Computed values

Pb₃Br₄Cl₂, two-dimensional crystal | GGA-PBE (remark: doubtful: the cell and its end members may not have kept one structure) | mixing energy relative to isostructural PbBr₂ and PbCl₂ sheets: 0.488 meV per atom
PbBrCl, sheet | GGA-PBEsol (remark: doubtful: it includes the strain energy of another functional's geometry) | mixing energy relative to isostructural PbBr₂ and PbCl₂ sheets: 0.728 meV per atom